Simulation summary

compound; symmetry; system; method; remark; result; experiment
copper; -; (111) face, slab thickness = 4.1 Å; PBE; -; work function 4.7 eV; work function 4.86 eV (single crystal, (111) face, photoelectric)
orthorhombic strontium zirconium oxide; Pnma, no. 62; -; RPBE; doubtful: it includes the strain energy of another functional's geometry; ΔEf -3.2 eV atom⁻¹; formation enthalpy -422.6 kcal/mol (298 K)
Cs2PtCl5F; I4mm; -; PET-MAD-S 1.6 (machine-learned potential); -; ΔEf -1.7 eV atom⁻¹; -
gallium monophosphide; -; (110)-oriented slab, approx. thickness 10 Å, As instead of the outermost P; PBEsol; -; "average nearest-neighbor distance 2.348 Å; thickness d from the bottommost to the topmost atom 8.388 Å; substituent–host NN distance in the slab 2.392 Å"; -